According to DFT (LDA), tetragonal Ca$_{4}$Mg$_{5}$Sc (110) (P4/mmm) (d$_{slab}$ = 8.0 Å) has a workfunction of 2.3 eV.
At the r2SCAN+SOC level, a neutral Nb vacancy (next to 6 Mo and 2 Rh) in Nb6Mo5Rh (C2/m) (24-atom cell) shows an electronic density of states near the Fermi level (within about 0.4 eV) of 0.755 states/eV per atom.
At the optB88-vdW level, orthorhombic SrAg$_{2}$GeS$_{4}$ (001) (I222) (d$_{slab}$ = 7.6 Å) shows a conduction band minimum below the vacuum level of 4.2 eV.
At the DFT (r2SCAN) level, a $\mathrm{Sb_{Ge}}$ center (site 3 of 3) in hexagonal ScMn$_{6}$Ge$_{6}$ (P6/mmm) (1 out of 18) shows a substitution energy E$_{sub}$ of 0.1 eV.
At the hybrid DFT (HSE06) level, a $\mathrm{Sn_{Zn}}$[0] center (6-fold site) in monoclinic Zn$_{4}$SnGeO$_{8}$ (C2/m) (relative to the pure elements, supercell of 28 atoms) (remark: doubtful: it includes the strain energy of another functional's geometry) shows an energy of formation of 3.4 eV.
At the DFT (PBEsol) level, trigonal Y$_{3}$Sb$_{2}$Te (11$\bar{2}$0) (P$\bar{3}$m1) (d$_{slab}$ = 8.6 Å) shows an E$_{surf}$ of 1.1 J/m².
According to hybrid DFT (HSE06), monoclinic Sc$_{8}$P$_{2}$As$_{2}$Bi$_{3}$Sb (C2/m) has a calculated energy band gap of 0.0 eV.
At the GAM level, Hf substituting for Sc in ScAs (P63/mmc) (1 in 16) shows an electronic density of states near the Fermi level (within about 0.4 eV) of 0.261 states/eV per atom.
At the DFT (PBEsol) level, orthorhombic Dy$_{2}$IrRu$_{3}$Si$_{4}$ (C222) shows a mean atomic volume of 16 A^3/atom.
According to DFT (r2SCAN), triclinic Co$_{2}$Ni$_{3}$Pt$_{5}$Cu$_{6}$ (P1) has a length of lattice vector a of 4.563 Å, a b-axis lattice constant of 5.327 Å, a c-axis length of 9.160 Å, a density of 13.54 g/cm3, a mean nearest-neighbour distance of 2.508 Å and a mean interatomic distance between nickel and its 12 nearest neighbouring atoms of 2.608 Å.
At the PBE0 level, a $\mathrm{V_{Sb}}$[0] center in monoclinic RbSbO$_{2}$ (C2/c) (calculated in a cell of 32 atoms) shows a calculated maximum gap around the Fermi energy of 2.424 eV, a calculated occupied-unoccupied gap of 2.424 eV, a net spin magnetisation per cell of 1 Bohr magnetons and a maximum local spin moment of 0.208 Bohr magnetons.
At the DFT (PBEsol) level, the (10-10) surface of HfAu2Al (P63/mmc) (7.6 Å film) (remark: doubtful) shows an electronic density of states near the Fermi level (within about 0.2 eV) of 0.545 states/eV per atom.
According to hybrid DFT (HSE06), orthorhombic In$_{2}$GeO (Fdd2) has a calculated energy band gap of 0.0 eV.
According to DFT (PBEsol), a $\mathrm{H_{O}}$ center (next to 1 Fe and 1 Hf) in orthorhombic PbFe$_{2}$HfO$_{6}$ (Amm2) (x_H = 16.7%) (remark: not the ground state) has a net spin magnetisation per cell of 9 Bohr magnetons and a maximum local spin moment of 3.560 Bohr magnetons.
According to HISS, a $\mathrm{Bi_{Ge}}$ center in tetragonal Ni$_{5}$GeSi (P4/mmm) (1 out of 4) has an electronic density of states near the Fermi level (within about 0.4 eV) of 0.181 states/eV per atom.
According to SCAN, cubic NbFe (Pm$\bar{3}$m) has a net magnetic moment μ of 0.6 μB per atom.